{"compound": "PtPd₃Ge₂Si₂", "space_group": "No. 6", "method": "PBEsol", "remark": "doubtful: it includes the strain energy of another functional's geometry", "heat of formation [eV per atom]": -0.55}
{"compound": "RuRhAl₂", "space_group": "No. 123", "method": "SevenNet-0 (machine-learned potential)", "VRH shear modulus G [GPa]": 62.64, "Young's modulus E in the Hill approximation [GPa]": 170.3, "second-order elastic constant C11 [GPa]": 269.6, "second-order elastic constant C12 [GPa]": 173.2, "second-order elastic constant C13 [GPa]": 167.5, "second-order elastic constant C33 [GPa]": 260.5}